| Formula | Space group | Case | Theory | M_tot per cell [Bohr magnetons] | Highest spin magnetic moment among all atomic sites [Bohr magnetons] |
|---|---|---|---|---|---|
| CrNaRb2Cl6 | Fm-3m, cubic | Zn substitutional on Cr, substituted fraction x = 1/4 | BEEF-vdW | 8 | 2.613 |